First-principles data

Within r2SCAN+rVV10, Cs₂TlNbS₄ (C2/m, no. 12) is found to have a nearest-neighbour Nb–S distance of 2.26 Å, a nearest-neighbour Tl–S distance of 2.99 Å and a nearest-neighbour Cs–S distance of 3.37 Å.
YMnAlS₄ (Imma, no. 74) was studied in DFT (r2SCAN), where its rms vibrational amplitude of Y in the a direction at 298 K equals 0.100 Å, its rms displacement of Y along the b axis at 298 K equals 0.083 Å, its root mean square atomic displacement (Y, ∥ c, 298 K) equals 0.102 Å, its rms vibrational amplitude of Mn in the a direction at 298 K equals 0.118 Å, its rms displacement of Mn along the b axis at 298 K equals 0.131 Å and its root mean square atomic displacement (Mn, ∥ c, 298 K) equals 0.115 Å.
Within DFT (r2SCAN), Al5C3N (P63/mmc) (at 600 K) is found to have a percentage ratio of third-order to harmonic forces under classical thermal sampling of 17, a four-phonon share of heat-carrying phonon scattering in per cent of 8 and a percentage contribution of tunneling to thermal conductivity of 11.
MoO₃ (molybdic oxide) (Pc, no. 7) was studied in r2SCAN and r2SCAN+rVV10, where its frequency of the highest polar LO mode equals 1022 cm⁻¹.
CdS (cadmium(II) sulfide) (P6₃mc, no. 186) was studied in r2SCAN + spin-orbit coupling, where its Seebeck coefficient α at 900 K without doping equals -680 uV/K.
CaMg₃O₄ (Pmmm, no. 47) (temperature: 600 K) was studied in DFT (r2SCAN), where its frequency ω at which the normalized cumulative κL reaches 50% equals 112 cm⁻¹ and its frequency ω at which the normalized cumulative κL reaches 90% equals 391 cm⁻¹.
MgPt₅P (P4/mmm, no. 123) was studied in PBEsol + spin-orbit coupling, where its Tc with μ* = 0.10 equals 0.00 K and its Tc with μ* = 0.16 equals 0.00 K.
Ti₂VO₄ (Fdd2, no. 43) was studied in r2SCAN+U and HSE06, where its electronic contribution to the dielectric constant equals 6.26, its ionic permittivity equals 9.90, its refractive index n equals 2.50, its refractive index anisotropy (Δn) equals 0.103, its optical reflectivity at photon energies below Eg equals 0.184 and its electronic part of the polarisability (αel) equals 11.3 Å³ per formula unit.
Within r2SCAN+U and HSE06, Ca₃Mg₂Fe(CO₃)₆ (P1̄, no. 2) is found to have an electronic contribution to the dielectric constant of 2.67, an ionic permittivity of 4.99, a refractive index n of 1.64, a refractive index anisotropy (Δn) of 0.178, an optical reflectivity at photon energies below Eg of 0.058 and an electronic part of the polarisability (αel) of 27.6 Å³ per formula unit.
K₂CuTaSe₄ (Fddd, no. 70) (temperature: 300 K) was studied in r2SCAN+rVV10, where its median speed of heat-carrying phonons along the highest-κ direction equals 1.6 km/s and its median lifetime of phonons carrying heat along the best-conducting direction equals 2.7 ps.
Within r2SCAN+U, Sr₂MnSbO₆ (I4/m, no. 87) is found to have a nearest-neighbour Mn–O distance of 1.93 Å, a nearest-neighbour Sb–O distance of 1.96 Å and a nearest-neighbour Sr–O distance of 2.62 Å.
Electrons in SrAg₄Sb₂ (R3̄m, no. 166) was studied in r2SCAN + spin-orbit coupling (remark: The undoped crystal's own electrons and holes change the coefficient by 10 μV/K or more up to 10²¹ per cm³ at 300 K, up to 10²¹ at 600 K and up to 10²¹ at 900 K, and the second set's often at heavier doping and lower temperature too. Those values hang on the overlap, and on giving electrons and holes the same relaxation time. r2SCAN can close a real gap. HSE06 gives these bands no gap), where its S at carrier concentration 1e+18 cm⁻³ and T = 300 K equals -10 uV/K, its S at carrier concentration 1e+19 cm⁻³ and T = 300 K equals -10 uV/K, its S at carrier concentration 1e+20 cm⁻³ and T = 300 K equals -11 uV/K and its S at carrier concentration 1e+21 cm⁻³ and T = 300 K equals -15 uV/K.